First-principles data

In4GaAlAs6 (Pm), neutral Al interstitial, 24-atom cell, from the pure elements; r²SCAN (remark: doubtful); ΔE_f 2.3 eV
cubic AgCr₄AlS₈ (F-43m), neutral silver self-interstitial (Agᵢ), 28-atom supercell, referenced to the pure elements; HSE (remark: not the ground state; doubtful: it includes the strain energy of another functional's geometry); ΔE_f 2.5 eV
monoclinic HfSnS₃Te (Cm), neutral hafnium-site vacancy (V_{Hf}) (5-fold site), 24-atom supercell, referenced to the pure elements; r2SCAN+D3(BJ); ΔE_f 6.7 eV
triclinic MgCd₅HgTe₇ (P1), neutral mercury antisite on the cadmium site (Hg_{Cd}) (site 2 of 5), 28-atom supercell, referenced to the pure elements; r2SCAN+SOC (remark: doubtful: it includes the strain energy of another functional's geometry); ΔE_f 0.7 eV
orthorhombic NbPtB (Cmcm), neutral oxygen interstitial (Oᵢ), 30-atom supercell, referenced to the pure elements; r2SCAN+rVV10 (remark: doubtful: it includes the strain energy of another functional's geometry); ΔE_f 0.6 eV
tetragonal RuRh₃Co₂Al₆ (P4/mmm), neutral rhodium-site vacancy (V_{Rh}) (next to 8 Al, 2 Co and 4 Rh), 48-atom supercell, referenced to the pure elements; r2SCAN+rVV10 (remark: doubtful: it includes the strain energy of another functional's geometry); ΔE_f 2.7 eV
Ga2B4As3Sb3 (P3m1), neutral As-on-B antisite (site 2 of 4), 36-atom cell, from the pure elements; SevenNet-l3i5 (machine-learned potential); ΔE_f 0.6 eV
hexagonal AgCuFe₂O₄ (P-6m2), neutral oxygen-site vacancy (V_{O}) (3-fold site), 32-atom supercell, referenced to the pure elements; r²SCAN; ΔE_f 3.7 eV
CaPtPdGa2 (I-4m2), neutral Pd vacancy, 25-atom cell, from the pure elements; GGA-PBEsol; ΔE_f 1.3 eV
Ti5NbC3N3 (P3m1), neutral N vacancy (site 2 of 3), 48-atom cell, from the pure elements; PET-MAD-S 1.6 (machine-learned potential); ΔE_f 2.3 eV
tetragonal NbAlC (P4/nmm), neutral aluminum-site vacancy (V_{Al}), 48-atom supercell, referenced to the pure elements; vdW-DF3-opt2 (remark: doubtful: it includes the strain energy of another functional's geometry); ΔE_f 0.4 eV
InGa4AsSb4 (Cm), neutral Cu interstitial, 30-atom cell, from the pure elements; vdW-DF-C09 (remark: doubtful: it includes the strain energy of another functional's geometry); ΔE_f 1.6 eV
hexagonal Y₄InSnC₂ (P-6m2), neutral yttrium antisite on the indium site (Y_{In}), 32-atom supercell, referenced to the pure elements; GGA-PBEsol (remark: doubtful); ΔE_f 0.5 eV
Sr3AlO4H (I4/mcm), neutral O vacancy, 36-atom cell, from the pure elements; GGA-PBEsol; ΔE_f 6.1 eV
Ga3PAs2 (C2221), neutral P-on-As antisite (site 2 of 2), 24-atom cell, from the pure elements; mBEEF (remark: doubtful: it includes the strain energy of another functional's geometry); ΔE_f 0.0 eV
tetragonal LaCu₂O₄ (I4₁/a), neutral copper-site vacancy (V_{Cu}), 28-atom supercell, referenced to the pure elements; HSE (remark: doubtful: it includes the strain energy of another functional's geometry); ΔE_f 3.3 eV
tetragonal Ti₂Co₂Cu₂GaAl (P-4m2), neutral titanium-site vacancy (V_{Ti}) (site 1 of 2), 32-atom supercell, referenced to the pure elements; r2SCAN+SOC (remark: doubtful: it includes the strain energy of another functional's geometry); ΔE_f 1.5 eV
orthorhombic ScHfZr₆ (Amm2), neutral scandium antisite on the zirconium site (Sc_{Zr}) (site 2 of 4), 32-atom supercell, referenced to the pure elements; r²SCAN; ΔE_f -0.1 eV
tetragonal PtPd₂Cu₉ (P4/mmm), neutral copper-site vacancy (V_{Cu}) (site 3 of 4), 48-atom supercell, referenced to the pure elements; HSE (remark: doubtful: it includes the strain energy of another functional's geometry); ΔE_f 1.2 eV
triclinic CdHgZn₂Se₄ (P1), neutral cadmium antisite on the mercury site (Cd_{Hg}), 32-atom supercell, referenced to the pure elements; GGA-PBEsol; ΔE_f -0.7 eV
In₃Ga₃STe₅, neutral tellurium antisite on the sulfur site (Te_{S}) in a sheet, 60-atom supercell, referenced to the pure elements; PET-OMat-S (machine-learned potential); ΔE_f 0.2 eV
In2Ga2Se3Te (P3m1), neutral Ga-on-In antisite (site 1 of 4), 48-atom cell, from the pure elements; rVV10; ΔE_f -0.1 eV
tetragonal B₄PAsSb₂ (I-42m), neutral antimony-site vacancy (V_{Sb}), 32-atom supercell, referenced to the pure elements; r²SCAN; ΔE_f 4.6 eV
Ta2Ru (Cmcm), neutral Ta vacancy (next to 4 Ru and 10 Ta), 36-atom cell, Ru-rich; MACE-MPA-0 (machine-learned potential); ΔE_f 2.4 eV
Si5CGe4 (I-4), neutral C vacancy, 40-atom cell, from the pure elements; LDA (remark: doubtful: it includes the strain energy of another functional's geometry); ΔE_f 2.0 eV
rhombohedral Li₄SrBi₂ (R-3m), neutral bismuth-site vacancy (V_{Bi}), 49-atom supercell, referenced to the pure elements; PET-OMat-S (machine-learned potential); ΔE_f 2.8 eV
Co2PtCu5 (Cmmm), neutral Cu vacancy (next to 4 Co, 6 Cu and 2 Pt), 32-atom cell, from the pure elements; HSE (remark: doubtful: it includes the strain energy of another functional's geometry); ΔE_f 1.0 eV
hexagonal LaZnAsN (P6₃mc), neutral nitrogen-site vacancy (V_{N}), 32-atom supercell, referenced to the pure elements; HSE (remark: doubtful: it includes the strain energy of another functional's geometry); ΔE_f -2.2 eV
tetragonal TaCuAl₆ (P4/mmm), neutral aluminum antisite on the tantalum site (Al_{Ta}), 32-atom supercell, referenced to the pure elements; LDA (remark: doubtful: it includes the strain energy of another functional's geometry); ΔE_f 0.6 eV
tetragonal Y₂Pd₄ZnSi₃ (P-4m2), neutral yttrium self-interstitial (Yᵢ), 30-atom supercell, referenced to the pure elements; r2SCAN+SOC (remark: doubtful: it includes the strain energy of another functional's geometry); ΔE_f 3.1 eV
lacroixite (NaAlPO₄F), neutral aluminum antisite on the phosphorus site (Al_{P}), 48-atom supercell, referenced to the pure elements; TM (remark: doubtful: it includes the strain energy of another functional's geometry); ΔE_f 4.5 eV
Hf2Zr2S5Te3 (P1), neutral S vacancy (site 2 of 5), 24-atom cell, from the pure elements; HSE06+D3(BJ) (remark: doubtful: it includes the strain energy of another functional's geometry); ΔE_f 4.7 eV